Calculated properties

compound	symmetry	case	functional	result
Ru2HfSi	I4/mmm	no spin	PBE	theoretical band gap 0.24 eV
ErPdGe	P-62m	-	PBE	density ρ 9.93 g/cm³; decomposition energy ΔE$_d$ (compound minus competing phases) 80 meV atom⁻¹; density of states at the Fermi level 0.34 per eV per atom
PtAu	R3m	-	r2SCAN	cell volume per atom 16.4 Å^3/atom
NaSnP	P6$_3$mc, hexagonal	-	HSEsol	theoretical E$_g$^dir 1.89 eV; density ρ 3.83 g/cm³; decomposition energy ΔE$_d$ (compound minus competing phases) -45 meV atom⁻¹
GaGeSe	R$\bar{3}$m, rhombohedral	-	r²SCAN+rVV10	formation enthalpy -0.44 eV atom⁻¹
ordered Cs$_{0.75}$K$_{0.25}$Ag	Pm$\bar{3}$m, cubic	-	PBE	formation enthalpy 0.12 eV atom⁻¹
Li3FeO4	Pmn21	-	PBE	formation enthalpy -1.66 eV atom⁻¹
ScW2	Fd-3m	-	PBE	magnetic moment 0.00 μ_B/atom